| Crystal | Space group | System | Functional | Remark | Result | observed |
|---|---|---|---|---|---|---|
| Ta2SiS2 | - | 2D slab, two layers, parallel, S over Si | DFT (LDA) | - | work function 5.35 eV | - |
| NbSe2 | - | sheet, two layers, turned 180°, Se over Se | rev-vdW-DF2 | - | density of states within about 0.2 eV of the Fermi level 0.923 states/eV per atom; binding energy of the two layers 0.274 J/m² | - |
| TiW2VC2 | #6 | - | optB88-vdW | - | volume 12.2 Å³/atom | - |
| TiTaW | #74 | - | DFT-r2SCAN | - | volume 17.0 Å³/atom | - |
| Rh | - | - | DFT (LDA) | - | density of states within about 0.4 eV of the Fermi level 1.292 states/eV per atom | - |
| Th2N2BrCl | #99 | 1 + 1 superlattice | DFT-PBEsol | - | volume 19.7 Å³/atom | - |
| WSSe | - | sheet, two layers, parallel, Se over a hollow | HSE06@PBE | doubtful | ionization energy 5.81 eV | - |
| antiperovskite Li3OBr | #221 | - | DFT-r2SCAN | - | density 3.139 g/cm³; mean distance to the nearest neighbour 2.140 Å; lattice constant a 3.953 Å; mean distance from Br to its 12 nearest neighbours 2.795 Å | a = 4.02 Å (antiperovskite) |